DFT results

Q: What does a mean-field microkinetic model on r2SCAN+rVV10//rev-vdW-DF2 (worse than guessing on published processes) give for thermal ALD of Mo on Mo(110) from Mo((CH3)3CN)2Cl2, then SiH(CH3)3 (doses: 10 Pa for 2 s then 100 Pa for 10 s, with 5 s purges) (remark: this model missed its lab check; the model has no sink for the precursor's carbon, so any that stays limits growth; saturation is unsure, as dense layers rebuild the surface; no growth of Mo, with solid C favoured; that may be false, as this functional puts deposition too far uphill)?
A: The net Mo growth per cycle (200 °C) is 0.00 atoms/nm², the net Mo growth per cycle (300 °C) is 0.00 atoms/nm² and the net Mo growth per cycle (400 °C) is 0.00 atoms/nm².